- Nb3SBr6Cl (P3m1): AMSET (on r2SCAN's bands) μn (photodiode) 3.5 cm²/(V s), mobility μp of holes in the photodiode material 1.4 cm²/(V s)
- Ge5As2Te8 (P-3m1): r2SCAN+rVV10 volume 26.8 Å³/atom